FrCsTiCl₆ in F4̄3m, no. 216 by DFT-PBEsol -> incompressibility 12 GPa
LiBaBi in P6₃/mmc, no. 194 by DFT-PBEsol -> incompressibility 30 GPa
ScSeH in P6̄m2, no. 187 by PET-OMat-S (machine-learned potential) -> incompressibility 81 GPa
AlB₃P₂Sb₂ in Cmm2, no. 35 by DFT-PBEsol -> incompressibility 104 GPa
Ba4H4At3I in I4mm by PET-MAD-S 1.6 (machine-learned potential) -> incompressibility 19 GPa
Mo2CSi in Pmm2 by DFT-HSE06 -> incompressibility 260 GPa
InGaAlSb₃ in C222₁, no. 20 by PET-OMAD-S+D3(BJ) (machine-learned potential) -> incompressibility 51 GPa
IrGaO₄ in I4₁md, no. 109 by DFT-PBEsol -> incompressibility 240 GPa